Computed values

DD-PBE0 on HSE06 geometries gives Mn on Ga's site next to interstitial N in wurtzite GaN (space group P63mc) (charge 0, spin 5/2, about C1 symmetry, nucleus: Mn with 5 N at 1.89 to 2.07 Å, part of the defect and with the most spin) (remark: transition-metal guests' couplings missed their lab check; a state with opposed spins is lower; not HSE06's ground state; the orbital term is left out, and may be large) an A_iso(⁵⁵Mn) of -86.0 MHz and a dipolar part T of the ⁵⁵Mn hyperfine interaction (A∥ = a_iso + 2T) of -18.3 MHz. RPBE//rev-vdW-DF2 gives the reaction TiCpCl3* → Ti(cyclo[CCHCHCHCH])Cl3* + H* on Al-terminated γ-TiAl(110) precovered with 7.3 CH3 per nm² (A = 1.37 nm²) (remark: the surface itself rearranges; may include the slab's own magnetism; the layer rearranges into a lower form than its reference; the barrier may be too high, as the path starts above the reactants' lowest state; counts from the reactant's rearranged layer; the top may be too high, as its layer is in a higher form than the reactant's; a lower path, on which other bonds change too, may exist; the reactant is unbound in this method, so this means little) an intrinsic activation energy of the surface step, from the adsorbed reactant of 3.37 eV. ωB97X-D3(BJ) gives the prereaction complex for gas-phase formation of RhClF2 and HCl from RhCl2F and HF by protonolysis (on the triplet surface) an entropy change from the isolated reactants at 298 K and 1 bar of -131.3 J/(mol K), a net Hirshfeld charge on the first reactant moiety of -0.10 e and a net spin population on the first reactant fragment of 2.00. harmonic transition-state theory on RPBE//rev-vdW-DF2 predicts that HCHO* → HCO* + H* on Cp-precovered Rh(111) (1.9 Cp/nm²) (A = 1.57 nm²) (remark: any barrier to entering the layer is left out) has a log10 of the reactive sticking coefficient at 300 °C, neglecting site blocking by the layer of -2.7.